First-principles data

| Compound | Space group | System | Method | Result |
|---|---|---|---|---|
| Cu4WO5 | Cm | - | PET-MAD, harmonic, on a structure that the potential relaxed and DFT didn't | MLIP-predicted lowest ω_opt(Γ) (< 0 if imaginary) 69 cm^-1; highest Γ-point phonon frequency without LO-TO splitting (machine-learning potential) 800 cm^-1; lowest cell-doubling zone-boundary phonon frequency (MLIP, imaginary modes shown as negative) 21 cm^-1; MLIP minimum phonon frequency ω_min (negative if imaginary, otherwise 0) 0 cm^-1; MLIP maximum phonon frequency 992 cm^-1; average vibrational frequency calculated with a machine-learned force field 321 cm^-1 |
| YBiO | P4/nmm, tetragonal | - | PET-MAD, harmonic, on a structure that the potential relaxed and DFT didn't | MLIP-predicted lowest ω_opt(Γ) (< 0 if imaginary) 9 cm^-1; highest Γ-point phonon frequency without LO-TO splitting (machine-learning potential) 624 cm^-1; lowest cell-doubling zone-boundary phonon frequency (MLIP, imaginary modes shown as negative) -28 cm^-1; MLIP minimum phonon frequency ω_min (negative if imaginary, otherwise 0) -28 cm^-1; MLIP maximum phonon frequency 624 cm^-1 |
| In₂W₂O₅ | P2₁/c, monoclinic | - | PET-MAD, harmonic, on a structure that the potential relaxed and DFT didn't | MLIP-predicted lowest ω_opt(Γ) (< 0 if imaginary) 27 cm^-1; highest Γ-point phonon frequency without LO-TO splitting (machine-learning potential) 735 cm^-1; lowest cell-doubling zone-boundary phonon frequency (MLIP, imaginary modes shown as negative) 8 cm^-1; MLIP minimum phonon frequency ω_min (negative if imaginary, otherwise 0) 0 cm^-1; MLIP maximum phonon frequency 739 cm^-1; average vibrational frequency calculated with a machine-learned force field 317 cm^-1 |
| SrY₂Te₄ | C2/m, monoclinic | - | a learned potential, harmonic, on a structure that the potential relaxed and DFT didn't | MLIP-predicted lowest ω_opt(Γ) (< 0 if imaginary) 62 cm^-1; highest Γ-point phonon frequency without LO-TO splitting (machine-learning potential) 196 cm^-1; lowest cell-doubling zone-boundary phonon frequency (MLIP, imaginary modes shown as negative) 25 cm^-1; MLIP minimum phonon frequency ω_min (negative if imaginary, otherwise 0) 0 cm^-1; MLIP maximum phonon frequency 208 cm^-1; average vibrational frequency calculated with a machine-learned force field 110 cm^-1 |
| Sr₂YAlO₅ | P2₁/c, monoclinic | - | PET-MAD, harmonic, on a structure that the potential relaxed and DFT didn't | MLIP-predicted lowest ω_opt(Γ) (< 0 if imaginary) 56 cm^-1; highest Γ-point phonon frequency without LO-TO splitting (machine-learning potential) 795 cm^-1; lowest cell-doubling zone-boundary phonon frequency (MLIP, imaginary modes shown as negative) 40 cm^-1; MLIP minimum phonon frequency ω_min (negative if imaginary, otherwise 0) 0 cm^-1; MLIP maximum phonon frequency 811 cm^-1; average vibrational frequency calculated with a machine-learned force field 320 cm^-1 |
| Ca₃Zr₄As₃ | Cmcm, orthorhombic | - | PET-MAD, harmonic, on a structure that the potential relaxed and DFT didn't | MLIP-predicted lowest ω_opt(Γ) (< 0 if imaginary) 35 cm^-1; highest Γ-point phonon frequency without LO-TO splitting (machine-learning potential) 245 cm^-1; lowest cell-doubling zone-boundary phonon frequency (MLIP, imaginary modes shown as negative) 18 cm^-1; MLIP minimum phonon frequency ω_min (negative if imaginary, otherwise 0) 0 cm^-1; MLIP maximum phonon frequency 245 cm^-1; average vibrational frequency calculated with a machine-learned force field 152 cm^-1 |
| SmPtGeBr7 | P21/m | - | PET-OMat, harmonic, on a structure that the potential relaxed and DFT didn't | MLIP-predicted lowest ω_opt(Γ) (< 0 if imaginary) -6 cm^-1; highest Γ-point phonon frequency without LO-TO splitting (machine-learning potential) 307 cm^-1; lowest cell-doubling zone-boundary phonon frequency (MLIP, imaginary modes shown as negative) -5 cm^-1; MLIP maximum phonon frequency 307 cm^-1 |
| AuScO | P4/nmm, tetragonal | - | PET-MAD, harmonic, on a structure that the potential relaxed and DFT didn't | MLIP-predicted lowest ω_opt(Γ) (< 0 if imaginary) 81 cm^-1; highest Γ-point phonon frequency without LO-TO splitting (machine-learning potential) 521 cm^-1; lowest cell-doubling zone-boundary phonon frequency (MLIP, imaginary modes shown as negative) 38 cm^-1; MLIP minimum phonon frequency ω_min (negative if imaginary, otherwise 0) 0 cm^-1; MLIP maximum phonon frequency 587 cm^-1; average vibrational frequency calculated with a machine-learned force field 253 cm^-1 |
| GeReS₃ | P2₁/c, monoclinic | element: Ge | a learned potential, harmonic, on a structure that the potential relaxed and DFT didn't | MLIP-predicted lowest ω_opt(Γ) (< 0 if imaginary) 24 cm^-1; highest Γ-point phonon frequency without LO-TO splitting (machine-learning potential) 452 cm^-1; lowest cell-doubling zone-boundary phonon frequency (MLIP, imaginary modes shown as negative) 17 cm^-1; MLIP minimum phonon frequency ω_min (negative if imaginary, otherwise 0) 0 cm^-1; MLIP maximum phonon frequency 452 cm^-1; average vibrational frequency calculated with a machine-learned force field 247 cm^-1 |
| TiTaN3 | C2/m | - | PET-MAD, harmonic, on a structure that the potential relaxed and DFT didn't | MLIP-predicted lowest ω_opt(Γ) (< 0 if imaginary) 89 cm^-1; highest Γ-point phonon frequency without LO-TO splitting (machine-learning potential) 875 cm^-1; lowest cell-doubling zone-boundary phonon frequency (MLIP, imaginary modes shown as negative) 37 cm^-1; MLIP minimum phonon frequency ω_min (negative if imaginary, otherwise 0) 0 cm^-1; MLIP maximum phonon frequency 905 cm^-1; average vibrational frequency calculated with a machine-learned force field 404 cm^-1 |
| GaAlBN3 | P1 | - | PET-MAD, harmonic, on a structure that the potential relaxed and DFT didn't | MLIP-predicted lowest ω_opt(Γ) (< 0 if imaginary) 17 cm^-1; highest Γ-point phonon frequency without LO-TO splitting (machine-learning potential) 1523 cm^-1; lowest cell-doubling zone-boundary phonon frequency (MLIP, imaginary modes shown as negative) 6 cm^-1; MLIP minimum phonon frequency ω_min (negative if imaginary, otherwise 0) 0 cm^-1; MLIP maximum phonon frequency 1525 cm^-1; average vibrational frequency calculated with a machine-learned force field 590 cm^-1 |
| ScTa₃N₆ | Ia3̄, cubic | - | PET-MAD, harmonic, on a structure that the potential relaxed and DFT didn't | MLIP-predicted lowest ω_opt(Γ) (< 0 if imaginary) 97 cm^-1; highest Γ-point phonon frequency without LO-TO splitting (machine-learning potential) 796 cm^-1; lowest cell-doubling zone-boundary phonon frequency (MLIP, imaginary modes shown as negative) 69 cm^-1; MLIP minimum phonon frequency ω_min (negative if imaginary, otherwise 0) 0 cm^-1; MLIP maximum phonon frequency 809 cm^-1; average vibrational frequency calculated with a machine-learned force field 391 cm^-1 |
| Cu3AsP | P-3m1 | - | PET-MAD, harmonic, on a structure that the potential relaxed and DFT didn't | MLIP-predicted lowest ω_opt(Γ) (< 0 if imaginary) 8 cm^-1; highest Γ-point phonon frequency without LO-TO splitting (machine-learning potential) 338 cm^-1; lowest cell-doubling zone-boundary phonon frequency (MLIP, imaginary modes shown as negative) -20 cm^-1; MLIP minimum phonon frequency ω_min (negative if imaginary, otherwise 0) -20 cm^-1; MLIP maximum phonon frequency 342 cm^-1 |
| Mg₃Mn₂N₄ | C2/m, monoclinic | - | PET-OMat, harmonic, on a structure that the potential relaxed and DFT didn't | MLIP-predicted lowest ω_opt(Γ) (< 0 if imaginary) 168 cm^-1; highest Γ-point phonon frequency without LO-TO splitting (machine-learning potential) 619 cm^-1; lowest cell-doubling zone-boundary phonon frequency (MLIP, imaginary modes shown as negative) 90 cm^-1; MLIP minimum phonon frequency ω_min (negative if imaginary, otherwise 0) 0 cm^-1; MLIP maximum phonon frequency 619 cm^-1; average vibrational frequency calculated with a machine-learned force field 358 cm^-1 |
| Sc₂NbO₅ | Pnnm, orthorhombic | - | PET-MAD, harmonic, on a structure that the potential relaxed and DFT didn't | MLIP-predicted lowest ω_opt(Γ) (< 0 if imaginary) -128 cm^-1; highest Γ-point phonon frequency without LO-TO splitting (machine-learning potential) 764 cm^-1; lowest cell-doubling zone-boundary phonon frequency (MLIP, imaginary modes shown as negative) -128 cm^-1; MLIP minimum phonon frequency ω_min (negative if imaginary, otherwise 0) -128 cm^-1; MLIP maximum phonon frequency 764 cm^-1 |
| Sr₂LaGaS₅ | Pnma, orthorhombic | - | PET-MAD, harmonic, on a structure that the potential relaxed and DFT didn't | MLIP-predicted lowest ω_opt(Γ) (< 0 if imaginary) 43 cm^-1; highest Γ-point phonon frequency without LO-TO splitting (machine-learning potential) 416 cm^-1; lowest cell-doubling zone-boundary phonon frequency (MLIP, imaginary modes shown as negative) 30 cm^-1; MLIP minimum phonon frequency ω_min (negative if imaginary, otherwise 0) 0 cm^-1; MLIP maximum phonon frequency 423 cm^-1; average vibrational frequency calculated with a machine-learned force field 169 cm^-1 |